Calculated properties

When PtIn$_6$Ge$_2$O$_9$ (#225) is calculated with DFT-r2SCAN, the energy of formation is -1.63 eV/atom.
We ran DFT-PBE on Pt$_2$B$_2$N (#139) and found that its net moment is 0.00 μB/atom.